Simulation summary

GLLB-SC run on zinc-blende InP (F-43m), +1.5% biaxial strain in the (001) plane finished: mean electron effective mass = 0.08 m_e; vs experiment: unstrained InP (zincblende, F-43m): electron mass = 0.08 m_e (298 K)
revTPSS run on 3C-SiC (F-43m, #216), (001) in-plane biaxial strain of -3.6%, no out-of-plane cell relaxation finished: mean electron effective mass = 0.27 m_e; vs experiment: unstrained SiC (3C, F-43m): electron mass = 0.32 m_e (conductivity)
r²SCAN+SOC run on Ba1 Cu2 Se2 (I4/mmm, #139), (001) plane strained biaxially by -0.5% finished: mean electron effective mass = 0.25 m_e
DFT-LDA run on Ca1 Cd2 P2 (P-3m1, #164), constrained to the CaZn2P2 lattice finished: mean electron effective mass = 0.37 m_e
WC run on Ge1 Hf1 Ni1 (F-43m, #216) finished: mean electron effective mass = 0.61 m_e
DFT (PBEsol) run on zinc-blende ZnS, (001) plane strained biaxially by -3% finished: mean electron effective mass = 0.17 m_e; vs experiment: unstrained ZnS (zincblende, F-43m): electron mass = 0.34 m_e (average mass at zone centre)
PBE+SOC run on cubic HgF2, under an applied pressure of 6 GPa finished: mean electron effective mass = 0.28 m_e
r2SCAN meta-GGA run on In1 Na1 O2 (P63/mmc, #194) finished: mean electron effective mass = 0.27 m_e
DFT (PBE) run on GaAl2N3 (I4/mmm), -1.5% biaxial strain in the (100) plane finished: mean electron effective mass = 0.46 m_e
DFT-LDA run on wurtzite ZnO, (0001) plane strained biaxially by +0.75% finished: mean electron effective mass = 0.17 m_e; vs experiment: unstrained ZnO (P63mc): electron mass = 0.27 m_e (mean value)
DFT (PBEsol) run on zircon-type HfSiO4 (remark: doubtful) finished: mean electron effective mass = 3.17 m_e
mBJ run on ZnSiN2 (R-3m), +1.6% biaxial strain in the (0001) plane, other dimensions held finished: mean electron effective mass = 0.45 m_e
PBE+D3(BJ) run on O2 Sn1 (P-3m1, #164) finished: mean electron effective mass = 0.28 m_e; vs experiment: O2 Sn1 (P42/mnm): electron mass = 0.3 m_e (density-of-states)
DFT (PBEsol) run on antifluorite Li2Se (Fm-3m), at 8 GPa finished: mean electron effective mass = 0.34 m_e
rev-vdW-DF2 run on B1 N1 (P-6m2, #187), (0001) plane strained biaxially by -4.5% finished: mean electron effective mass = 0.73 m_e
DFT (PBE) run on ordered Sn0.5Si0.5O2 (I-4, #82) finished: mean electron effective mass = 0.63 m_e